First-principles data

Mo2RhAl (Pmmm, no. 47); LDA; density of states within about 0.2 eV of the Fermi level 0.577 states/eV per atom; mean Fermi velocity 4.194 10⁵ m/s